DFT results

Pt4S4TeSe3, free-standing 2D crystal / optB88-vdW (remark: doubtful: the cell and its end members may not have kept one structure) / mixing energy relative to isostructural PtSSe and PtSTe sheets: -1.963 meV atom⁻¹